compound & symmetry & functional & remark & E$_{form}$ [eV atom⁻¹] \\
\hline
BaSrMg$_{4}$P$_{4}$ & P$\bar{3}$m1 & revPBE & doubtful: it includes the strain energy of another functional's geometry & -1.0 \\